Simulation summary

Compound & Symmetry & Case & Method & Remark & ω$_{max}$(Γ) [cm⁻¹] \\
\hline
SnGe & C2/m & +1.5% biaxial strain in the (010) plane & PET-OMat-S (machine-learned potential) & without LO-TO splitting & 154 \\